Computed values

## MnPt4Ni3 (P4mm, tetragonal)
PBE results
DOS within ~0.2 eV of EF: 1.420 states/eV per atom
spin polarisation of the electronic states near the Fermi level: -32.64 %
largest atomic spin magnetic moment: 3.603 Bohr magnetons

## Hf3Mo3Sn2 (R32), +1.2% biaxial strain in the (11-20) plane
PBEsol results
DOS within ~0.2 eV of EF: 1.013 states/eV per atom
strain-induced change in total energy: 3.286 meV atom⁻¹
half-trace of the in-plane stress tensor (compression negative): 2.336 GPa

## ordered YIn0.5Ga0.5Se3 (P-6m2, hexagonal), at 16 GPa
PBEsol results
remark: doubtful
DOS within ~0.2 eV of EF: 0.028 states/eV per atom

## Zr3VC4 (Pm-3m, cubic)
PW91 results
DOS within ~0.2 eV of EF: 0.351 states/eV per atom